Simulation summary

Crystal; System; Method; Remark; Result
gas-phase reaction e + Fe(NO) → NO⁺ + Fe + 2e; -; r2SCAN-D4//ωB97X-D3(BJ); "not checked against measurements; a ground state's spin is unsure"; thermochemical onset at 0 K 11.52 eV
lone Sc atom on a substrate-free pristine 1T-PtS2 single layer; at the lowest-energy site; r2SCAN+rVV10; -; "out-of-plane distance from the center plane of the sheet 0.73 Å; Bader charge of Sc 1.81 e; Hirshfeld-partitioned spin magnetization on Sc 0.01 Bohr magnetons; total magnetic moment 1 Bohr magnetons; minimum Sc–S separation 2.45 Å; minimum Sc–Pt separation 2.48 Å"
decomposition of adsorbed SiIN(C(CH3)(NCH3))(CH3) to adsorbed N,N'-dimethylacetamidinate and adsorbed SiI over the Co/Si-terminated (100) surface of CoSi; Me-amd: N,N'-dimethylacetamidinate; rev-vdW-DF2; close to its periodic image, so may depend on the cell's size; "N–Si distance in the transition state, breaking bond 2.25 Å; magnitude of the TS imaginary frequency with the slab atoms held fixed 26 1/cm; q_Bader(ads) at the TS -0.41 e; ZPVE correction to the forward barrier height -0.03 eV"
the gas-phase dissociative ionization e⁻ + AlCl(OEt) → AlCl⁺ + OEt + 2 e⁻; -; B2GP-PLYP-D3(BJ)//ωB97X-D3(BJ); "not checked against measurements; a structure keeps a stray imaginary mode"; thermochemical onset at 0 K 12.01 eV